Computed values

## Sn4CdHgSe2Te4 (C2)
HSE03 results
remark: doubtful: it relaxed to a cell whose proportions differ from the given one's by over 8%
energy of mixing from Sn2HgSeTe2 and Sn2CdSeTe2 in the Imm2 structure: -4.727 meV/atom